Calculated properties

| Formula | System | Method | Remark | Result |
|---|---|---|---|---|
| H at an interstitial site in amorphous In-Ga-Zn oxide (In:Ga:Zn = 2:3:1 at. ratio) | mean over 3 sites with 2 Ga around the hydroxyl's O | HSE06 | a learned potential made the glass; not checked against measurements | minimum single-hop proton migration barrier to another O, q = +1 0.55 eV |
| an O vacancy holding two H in amorphous In-Ga-Zn oxide (In:Ga:Zn = 3:2:1) | mean over sites | r²SCAN | a learned potential made the glass; not checked against measurements; in r2SCAN it would probably ionise first at some sites | minimum single-hop migration barrier of H among metal sites, q = 0 0.75 eV; minimum single-hop activation energy for 2 M–H → M–H + OH (q = 0) 1.28 eV |
| interstitial H in amorphous In-Ga-Zn oxide (In:Ga:Zn = 4:1:1) | mean over 6 sites with 2 In + 1 Zn around the hydroxyl's O | HSE06 | a learned potential made the glass; not checked against measurements | minimum single-hop proton migration barrier to another O, q = +1 0.67 eV |
| oxygen vacancy in amorphous In–Ga–Zn–O (In:Ga:Zn = 1:1:2) | mean over sites | HISS | a learned potential made the glass; not checked against measurements | minimum single-hop barrier for vacancy migration, q = +2 0.74 eV |
| hydrogen interstitial defect in a-In-Ga-O, In/Ga = 1/2 | mean over 7 sites with 2 In + 1 Ga around the hydroxyl's O | HSE06 | a learned potential made the glass; not checked against measurements | minimum single-hop proton migration barrier to another O, q = +1 0.77 eV |
| interstitial H in loosely packed, low-density amorphous InGaZnO4 (4.75 g/cm³) | mean over 6 sites with 1 Ga around the site | HSE06 | a learned potential made the glass; not checked against measurements; in r2SCAN it would probably ionise first at some sites | minimum single-hop migration barrier of H among metal sites, q = -1 0.85 eV |
| an O vacancy holding two H in amorphous In-Ga-Zn oxide (In:Ga:Zn = 4:2:3) | mean over sites | r²SCAN | a learned potential made the glass; not checked against measurements; in r2SCAN it would probably ionise first at some sites | minimum single-hop migration barrier of H among metal sites, q = 0 0.63 eV |
| O vacancy with two H inside, in amorphous GaZnO (cation ratio Ga:Zn = 2:1) | mean over sites | r²SCAN | a learned potential made the glass; not checked against measurements | minimum single-hop migration barrier of H among metal sites, q = 0 0.84 eV; lowest one-step barrier height ΔE‡ for converting a pair of M–H species to H2 (q = 0) 1.33 eV; minimum single-hop activation energy for 2 M–H → M–H + OH (q = 0) 1.72 eV |